Computed values

r2SCAN with HSE06 band edges run on MoSb–a-HfO2 interface (remark: a learned potential made the glass; doubtful) finished: p-type barrier height = 3.122 eV
r2SCAN+rVV10 run on R-3m KPrTe2(0001) on a Fm-3m ZrO2(111) substrate finished: work of separation per unit area = 0.22 J m⁻², shortest interatomic distance across the interface = 2.87 Å, interfacial dipole energy = -0.63 eV
r2SCAN+rVV10 run on Fm-3m Rh(111) on a R-3m KYS2(0001) substrate finished: shortest interatomic distance across the interface = 3.28 Å, interfacial dipole energy = 3.08 eV
r2SCAN+rVV10 run on Sb(0001) coating on ZrC(001) finished: interface separation energy = 0.71 J m⁻², adhesion work (no more than twice the surface energy of the metal) = 0.60 J m⁻², wetting angle θ = 0 °, interfacial separation = 2.71 Å